Computed values

HSE12 predicts that ZnRu₅Ta₄ (110) in P4/mmm (8.9 Å film) has a calculated band gap of 0.0 eV. DFT (r2SCAN) predicts that the (100) surface of Cr4Ru in I4/m (6.4 Å film) has a mean nearest-neighbour (NN) spacing of 2.333 Å, a film thickness measured between the outermost atomic centers of 5.328 Å and a shortest nearest-neighbor distance of 2.224 Å. DFT (PBEsol) gives YAsSe (010) in Pnma (7.7 Å film) an ionisation energy of 4.9 eV. r²SCAN+rVV10 gives Ga₂Mg₂S₂Se₃ in P3̄m1 a mean atomic volume of 22 Å³/atom. DFT (r2SCAN) predicts that GaAg₂Sr₂ (100) in C2/c (15.0 Å film) has an electron work function of 2.3 eV. PET-MAD-S 1.6+D3(BJ) (machine-learned potential) predicts that Ga5N2P2As in Imm2 (remark: without LO-TO splitting) has an ω_max(Γ) of 537 cm⁻¹. DFT (LDA) predicts that Mg6Ir2Ag in P-3m1 (remark: doubtful: it includes the strain energy of another functional's geometry) has a formation energy per atom of -0.3 eV per atom. DFT (LDA) gives Ni₉PtCo₂Fe₄ in Pmmm a density of states N(E) averaged over approximately E_F ± 0.4 eV of 0.980 states/eV per atom, a spin polarisation in the vicinity of the Fermi level of -51.50 % and a maximum local spin moment of 2.769 Bohr magnetons. DFT (LDA) predicts that a neutral Vac_N center (site 1 of 3) in AlB₃N₃As in Pm (32-atom cell, from the pure elements) has an E_f of 3.6 eV. DFT (r2SCAN) predicts that a Si_Ga center (site 3 of 6) in AlGa₆P₆As in R3m (1 in 18) has a cell length a of 3.880 Å, a c of 66.31 Å, an avg. dopant–NN distance (4 neighbors) of 2.312 Å and an atomic volume change ΔΩ/Ω_0 of -0.337 %. HSE06+D3 gives a sheet of ZrOTe in P4/nmm (2 layers) an ionisation energy of 5.6 eV. MS1 gives an Au_Ag center (site 1 of 3) in Ag₅Pt₃ in R3̄m (1 in 20) a density of states N(E) averaged over approximately E_F ± 0.4 eV of 0.445 states/eV per atom.